Si3Ge2Sn (P3m1); DFT-r2SCAN; calculated electronic band gap: 0.4 eV
HfSSe (P2/m), sheet, 2 layers; DFT (LDA); calculated electronic band gap: 0.4 eV